Pt(CH$_{3}$)$_{2}$(CO)$_{2}$ + HCl → Pt(CH$_{3}$)Cl(CO)$_{2}$ + CH$_{4}$ (gas-phase protonolysis)
functional: PBE0-D3(BJ)//ωB97X-D3(BJ)
remark: the same calculation in ωB97M-V missed its lab check on transition metals' reaction enthalpies
reaction enthalpy at 298 K: -101.1 kJ/mol